{"formula": "Hf2TeSO10", "sg": "Pmc21", "xc": "LDA", "remark": "doubtful: it includes the strain energy of another functional's geometry", "enthalpy of mixing ΔH_mix from the Pnma end members HfSO5 and HfTeO5 [meV atom⁻¹]": 37.57}